First-principles data

According to DFT (PBEsol), ordered Ga₀.₂Al₀.₈N (space group No. 44) has a S-wave velocity of the polycrystalline material of 5.494 km/s and a Debye temperature derived from elastic moduli of 825.7 K.

At the DFT (PBEsol) level, AgNiS2 (space group P63/mmc) (+1.5% biaxial strain in the (0001) plane) shows a mean atomic volume of 17.3 Å³/atom.

At the DFT-LDA level, SrCdGe2As4 (space group P1) (remark: doubtful: it includes the strain energy of another functional's geometry) shows an E_form of -0.26 eV/atom.

At the DFT (PBEsol) level, Hf₂Cu₂AlSiAs₂ (space group No. 115) shows an elastic constant C33 of 179.9 GPa, an elastic constant C44 of 84.00 GPa, a Poisson's ratio (Hill) of 0.257, a speed of sound (longitudinal, polycrystalline) of 5.133 km/s, a S-wave velocity of the polycrystalline material of 2.937 km/s and a Debye temperature derived from elastic moduli of 387.9 K.

At the r2SCAN meta-GGA level, PdAg6 (space group R-3m) shows an E_form of -0.01 eV/atom.

According to PET-OMAD-S+D3(BJ) (machine-learned potential), Lu₃ScSb₄ (space group No. 221) (uniaxial strain ε = -3% along [111]) has an elastic strain energy of -0.448 meV atom⁻¹ and a uniaxial stress σ (positive in tension) of 0.187 GPa.

According to r2SCAN meta-GGA, BaSiP₂O₈ (space group No. 12) (under biaxial strain of -2.4% in the (001) plane) has a calculated band gap of 6.22 eV.

At the MACE-MPA-0 (machine-learned potential) level, In₃AsS₃ (space group No. 8) (under biaxial strain of -0.75% in the (010) plane) shows a mean atomic volume of 28.7 Å³/atom.

At the WC level, CdHg₂S₂Se (space group No. 160) (under biaxial strain of -2.25% in the (0001) plane) shows a mean atomic volume of 26.0 Å³/atom.

According to PBEsol+DMFT, CaCuO₂ (space group No. 65) (under 12 GPa pressure) has a largest long-lived d-shell local moment in the paramagnetic state of 0.759 μB and a highest instantaneous on-site magnetic moment of the d electrons of 0.907 μB.

According to DFT (PBEsol), magnesium orthostannate (space group No. 36) has a mean atomic volume of 10.7 Å³/atom.

At the DFT (PBEsol) level, B4NP2As (space group Pmm2) shows a lowest Γ-point phonon frequency excluding acoustic modes (imaginary reported as negative) of 142.1 cm-1.

At the HSE06 hybrid DFT level, Ti₂Nb₂Cu₃ (space group No. 156) shows a mean atomic volume of 14.9 Å³/atom.

According to r2SCAN+D3(BJ), C10H8Cl2CuI2N2 (space group P-1) (+1.5% uniaxial strain along [100], other dimensions held) has a mean NN distance of 1.341 Å, a smallest first-neighbour distance of carbon of 1.081 Å and a longest C bond length in the first coordination shell of 1.388 Å.

At the DFT (PBEsol) level, ordered Ta₀.₅Nb₀.₅N (space group No. 44) (under biaxial strain of -2% in the (001) plane) shows an elastic strain energy of 24.01 meV atom⁻¹ and a mean in-plane stress σ_∥ (positive = tensile) of -18.39 GPa.

According to DFT (PBEsol), ordered Ba₀.₅Sr₀.₅RuO₃ (space group No. 44) has a near-Fermi-level density of states (DOS, window half-width ≈ 0.2 eV) of 0.512 states/eV per atom, an electron spin polarization in an energy window around E_F of -8.32 % and a maximum site-projected spin moment of 1.141 μB.